First-principles data

Q: What does r²SCAN-D4//ωB97X-D3(BJ) give for gaseous Ru(CH3N(CH3)NH)Cl3 (remark: a ground state's spin is unsure)?
A: The ΔEST (triplet minus singlet) is -11.5 kJ mol⁻¹.

Q: What does HSE06 hybrid DFT give for a pair made of a Hf-for-Zr substitution and a Ta-for-Zr substitution in baddeleyite (zirconium(IV) oxide) (charge 0, spin 1/2, about C1 symmetry, nucleus: Zr with 7 O at 2.05 to 2.29 Å, 3.44 Å from the atom with the most spin) (remark: hardly checked against measurements for such a metal; the isotropic part lacks core polarization)?
A: The axial hyperfine parameter b of ⁹¹Zr (defined by A∥ = a + 2b) is 0.66 MHz.